Calculations on H₂(ads) on hex. MoSi₂(101̄1) (Si-term.) with optB88-vdW//rev-vdW-DF2 (remark: the same calculation in rev-vdW-DF2 missed its lab check) yield a chemisorption or physisorption energy (negative if bound) of -0.08 eV.